Formula & Space group & System & Functional & Remark & Result \\
\hline
RuAl thermal ALD on Al/Ru-terminated RuAl(110) using Ru(CO)$_{5}$ followed by Al(CH$_{3}$CH(CH$_{2}$)CH$_{3}$)3 & - & doses: 10 Pa for 2 s then 100 Pa for 10 s, with 5 s purges & a mean-field microkinetic model on optB88-vdW//rev-vdW-DF2 (worse than guessing on published processes) & this model missed its lab check; growth from the precursor alone may be false; the model has no sink for the precursor's carbon, so any that stays limits growth; unlimited, CVD-like growth from an endless supply of gas, off the film's composition, with solid C favoured & net growth per cycle of aluminum at a deposition temperature of 100 °C 0.23 atoms/nm²; net growth per cycle of ruthenium at a deposition temperature of 100 °C 1.1 atoms/nm²; net growth per cycle of aluminum at a deposition temperature of 200 °C 95 atoms/nm²; net growth per cycle of ruthenium at a deposition temperature of 200 °C 58 atoms/nm²; net growth per cycle of aluminum at a deposition temperature of 300 °C 550 atoms/nm²; net growth per cycle of ruthenium at a deposition temperature of 300 °C 6200 atoms/nm² \\
amorphous oxide with a metal composition of In:Ga:Zn = 1:4:1 & - & O atom (bonded to 2 In and 1 Ga; to 3 In and 1 Ga without the defect; 2.58 Å from the defect) at interstitial H (charge -1; as a hydroxyl; nearest metals Ga at 2.5 Å, Zn at 2.7 Å, In at 2.7 Å, Ga at 3.0 Å and In at 3.0 Å) & r2SCAN & such values missed their lab check; a learned potential made the glass; it may ionize in a larger cell; metals trap two of the electrons, and in HSE06 such forms are almost never as stable as charge +1; includes a lasting rearrangement of the glass & oxygen-17 quadrupolar coupling C_Q 3.98 MHz; asymmetry parameter η of the electric field gradient tensor 0.27 \\
OH-terminated Si(111) (one OH per surface Si atom) & - & C atom (in C2H6In; bonded to 3 H and In; one of 2 alike) of reacted InMe3 (split into C2H7InO (with OH from the slab, with no bond to the surface) and CH3 (on Si)), adsorbed at an areal density of 0.87/nm² & r2SCAN+rVV10 & an idealized termination; other products may be lower & d(C–H) 1.09 Å; d(C–In) 2.13 Å; vertical offset Δz from the highest non-H atom of the pre-adsorption surface 3.1 Å \\
Sb$_{2}$Te$_{3}$ & - & Te knock-on, tetradymite structure, primary knock-on with 3 Sb bonds, 140 atoms at 0 K, r2SCAN+rVV10 cell, initial momentum along [-0.48 1 -0.52 -0.01], 46° from the nearest bonded neighbour, 0.2 Å impact parameter on the Te atom 4.3 Å ahead, recoil energy 14.3 eV, single run & r2SCAN molecular dynamics & - & time at which the potential energy reaches its maximum 209.2 fs; PKA displacement at the potential energy maximum 3.66 Å; shortest Sb-Sb interatomic distance in the supercell during the trajectory 3.30 Å; minimum Sb–Te distance reached in the cell 2.37 Å; shortest Te-Te interatomic distance in the supercell during the trajectory 2.18 Å \\
Ti$_{5}$Si$_{3}$ & P6$_{3}$/mcm & B hopping between interstitial positions, parallel to [001], where diffusion is fastest & r2SCAN+rVV10 + harmonic transition-state theory on rescaled r2SCAN geometries and vibrations & not checked against measurements & log10 diffusivity (m²/s, T = 100 °C) -44.7; log10 diffusivity (m²/s, T = 400 °C) -27.2; log10 diffusivity (m²/s, T = 800 °C) -19.1; diffusion activation energy Q (from the slope of the Arrhenius plot at 400 °C) 2.90 eV; log₁₀[D₀/(m² s⁻¹)] at 400 °C -5.5 \\
nickel at the (11$\bar{2}$4)[1$\bar{1}$00] symmetric tilt grain boundary in hcp ruthenium & - & areal solute density 1/0.65 nm⁻² & PBEsol & the same calculation in r2SCAN missed its lab check & min E$_{seg}$ vs. substitutional solute in bulk Ru (E$_{seg}$ < 0: segregation favored) -0.41 eV \\
amorphous ternary oxide containing gallium and zinc in a mole ratio of 1 to 5 & - & Zn atom (bonded to 4 O; 3.98 Å from the defect) at an O vacancy (charge 0; the missing O was bonded to 4 Zn; nearest metals Zn at 1.3 Å, Zn at 1.7 Å, Zn at 1.8 Å, Zn at 2.9 Å and Zn at 3.5 Å) & r2SCAN & such values missed their lab check; a learned potential made the glass & C_Q (e²qQ/h) of ⁶⁷Zn 31.1 MHz; asymmetry parameter η of the electric field gradient tensor 0.25 \\
GaSb (space group F-43m) doped with 5.5×10²⁰ cm⁻³ Ca occupying 3.12% of the Ga sublattice & - & neutral-dopant supercell, cell held at the pristine r2SCAN+rVV10 lattice, point symmetry 3m at the site, spin-orbit coupling omitted & r2SCAN & the same calculation in HSE06 missed its lab check; another form is close in energy, and other methods may prefer it & absorption-edge blueshift 0.434 eV; optical (conductivity) effective mass of holes 0.351 m_e; ω$_{p}$ (unscreened) 1.47 eV \\
MoC & P$\bar{6}$m2 & vacancy-mediated migration of Be, occupying the Mo lattice site, associated with a missing Mo atom & optB86b-vdW on r2SCAN geometries & not checked against measurements; activation energies built on it missed their lab check & in-plane migration barrier, (001) plane 2.57 eV; upper bound on the 3D migration barrier 3.31 eV; highest transition-state energy among the impurity hops, referenced to the ground-state impurity–vacancy complex 0.30 eV \\
sapphire (Al$_{2}$O$_{3}$) & - & $\mathrm{H_{i}}$–$\mathrm{F_{O}}$ pair, total spin moment of 1 μB in the +3 charge state and 0 μB in the +2 charge state, with a metastable structure in the +3 charge state & HSE06 & the pair isn't bound at some charges & ΔQ (+3/+2) 1.62 amu^½ Å; largest atomic displacement between the +3 and +2 charge states 0.16 Å \\
monoclinic As$_{2}$Te$_{3}$ & - & $\mathrm{Nb_{As}}$ center, 4i site, CN = 6 (Te), d$_{avg}$ = 2.87 Å, each μ equal to that of the pure element & r2SCAN+rVV10 with HSE06 band edges & not checked against measurements & defect formation energy with E$_{F}$ halfway between the VBM and CBM -0.81 eV; most stable charge state with the Fermi level at midgap 1 e \\
antiparallel bilayer of CdI2-type ZnBr2 on SnS2 sliding from AbC AcB to AbC BaC stacking & - & stacking order: bottom → top, anions: uppercase, in-plane lattices: strained to match & rev-vdW-DF2 & not checked against measurements & lattice constant a 3.702 Å; change in electrostatic potential difference across the slab (vacuum above minus vacuum below) -24.8 mV; half the magnitude of the change in 2D out-of-plane polarization on switching 0.110 pC/m \\